Computed values

* YMgAl4 (P-3m1): DFT (r2SCAN) reflectance dip wavelength 600 nm, minimum reflectance of the dip 65 %
* ordered Zr2Te2.5Se0.5 (C2/m): r²SCAN+rVV10 reflectance dip wavelength 440 nm, minimum reflectance of the dip 30 %
* IrSnAs (P21/c): DFT (r2SCAN) reflectance dip wavelength 580 nm, minimum reflectance of the dip 37 %
* Ag2HgGeSe4 (I-42m): r²SCAN+rVV10 reflectance dip wavelength 470 nm, minimum reflectance of the dip 24 %
* Y2PtAl6Si4 (R-3m): DFT (r2SCAN) reflectance dip wavelength 460 nm, minimum reflectance of the dip 44 %
* YPt2Al2 (I4/mmm): DFT (r2SCAN) reflectance dip wavelength 400 nm, minimum reflectance of the dip 32 %
* La4YSb5 (I4/m): r²SCAN+rVV10 reflectance dip wavelength 650 nm, minimum reflectance of the dip 36 %
* MnFe4Ru (F-43m): DFT (r2SCAN) reflectance dip wavelength 690 nm, minimum reflectance of the dip 55 %
* ScRuCu4 (F-43m): DFT (r2SCAN) reflectance dip wavelength 420 nm, minimum reflectance of the dip 56 %
* YRuSn2 (Cmcm): DFT (r2SCAN) reflectance dip wavelength 570 nm, minimum reflectance of the dip 45 %
* TaNiRhCu (I-4m2): DFT (r2SCAN) reflectance dip wavelength 410 nm, minimum reflectance of the dip 49 %
* Y3Mg3Ir2Ag (P-62m): DFT (r2SCAN) reflectance dip wavelength 610 nm, minimum reflectance of the dip 56 %
* Tl8HgS4 (R-3m): r²SCAN+rVV10 reflectance dip wavelength 490 nm, minimum reflectance of the dip 36 %
* CaGa2Al (Pnma): DFT (r2SCAN) reflectance dip wavelength 720 nm, minimum reflectance of the dip 50 %
* Ba3Mg4Pd4 (Immm): DFT (r2SCAN) reflectance dip wavelength 460 nm, minimum reflectance of the dip 45 %
* Ca2AgAu4Si3 (P-4m2): DFT (r2SCAN) reflectance dip wavelength 740 nm, minimum reflectance of the dip 52 %
* LiNdSn (P63mc): DFT (r2SCAN) reflectance dip wavelength 400 nm, minimum reflectance of the dip 36 %
* SrLa2Zn3 (P4/mmm): DFT (r2SCAN) reflectance dip wavelength 620 nm, minimum reflectance of the dip 59 %
* YbPtSn (P-62m): DFT (r2SCAN) reflectance dip wavelength 400 nm, minimum reflectance of the dip 40 %
* Hf4C2SbAs (P-6m2): DFT (r2SCAN) reflectance dip wavelength 400 nm, minimum reflectance of the dip 36 %
* SrAmVO4 (I4mm): r²SCAN+U reflectance dip wavelength 700 nm, minimum reflectance of the dip 3 %
* Sc4NiPt2Ag (R-3m): DFT (r2SCAN) reflectance dip wavelength 460 nm, minimum reflectance of the dip 25 %
* Y4AgGa12 (Im-3m): DFT (r2SCAN) reflectance dip wavelength 580 nm, minimum reflectance of the dip 64 %
* Ca2FeO4 (I4/mmm): r²SCAN+U reflectance dip wavelength 680 nm, minimum reflectance of the dip 10 %
* ScRhPtSn (F-43m): DFT (r2SCAN) reflectance dip wavelength 570 nm, minimum reflectance of the dip 37 %
* Ca2MgRh2 (P4/mbm): DFT (r2SCAN) reflectance dip wavelength 490 nm, minimum reflectance of the dip 49 %
* ScNi2Zn (Fm-3m): DFT (r2SCAN) reflectance dip wavelength 550 nm, minimum reflectance of the dip 47 %
* ScTiIr (P-62m): DFT (r2SCAN) reflectance dip wavelength 570 nm, minimum reflectance of the dip 44 %
* Sr3Sc2Bi4 (C2/m): r²SCAN+rVV10 reflectance dip wavelength 420 nm, minimum reflectance of the dip 34 %
* 1T-VS2: r²SCAN+rVV10 reflectance dip wavelength 410 nm, minimum reflectance of the dip 27 %
* Y2NiSb4 (P-4m2): r²SCAN+rVV10 reflectance dip wavelength 490 nm, minimum reflectance of the dip 37 %
* CaCu2Sn (P63/mmc): DFT (r2SCAN) reflectance dip wavelength 480 nm, minimum reflectance of the dip 41 %